First-principles data

When an O atom (bonded to 1 In and 3 Ga; 3.83 Å from the defect) at interstitial H (charge -1; as H on metal; nearest metals Zn at 1.6 Å, Ga at 1.7 Å, Zn at 3.0 Å, Zn at 3.2 Å and Ga at 3.3 Å) in amorphous InGaZnO₄ (a-InGaZnO₄) is calculated with DFT (r2SCAN) (remark: such values missed their lab check; a learned potential made the glass; usually not the lowest form at this charge), the NQCC C_Q for ¹⁷O is 1.90 MHz and the asymmetry ηQ of the quadrupole coupling tensor is 0.34.